formula & space group & functional & calculated G0W0+SOC direct band gap [eV] & calculated energy difference between the lowest direct and fundamental quasiparticle gaps (G₀W₀ including spin–orbit coupling) [eV] \\
\hline
AlLiO2 & I-42d, No. 122 & G0W0@r²SCAN & 8.76 & 0.18 \\
BaPbBi4NiTiSi12O36 & P3 & G0W0@r²SCAN (with r²SCAN's spin-orbit coupling added) & 3.52 & 0.09 \\
Li8PbBi2ZnO12 & P2 & G0W0@r²SCAN (with r²SCAN's spin-orbit coupling added) & 2.40 & 0.00 \\
Cd3ClHHg2O5 & C2/m, No. 12 & G0W0@r²SCAN (with r²SCAN's spin-orbit coupling added) & 2.71 & 0.03 \\
Cd4S2SeTe & I-42m, No. 121 & G0W0@r²SCAN (with r²SCAN's spin-orbit coupling added) & 1.68 & 0.00 \\
Ca4MgSe3Te2 & Imm2, No. 44 & G0W0@r²SCAN (with r²SCAN's spin-orbit coupling added) & 3.18 & 0.12 \\
Ba6Na4Rb2Sr3Te12 & P-3m1, No. 164 & G0W0@r²SCAN (with r²SCAN's spin-orbit coupling added) & 3.23 & 0.00 \\
A-type O3Y2 & P-3m1, No. 164 & G0W0@r²SCAN (with r²SCAN's spin-orbit coupling added) & 6.51 & 0.18 \\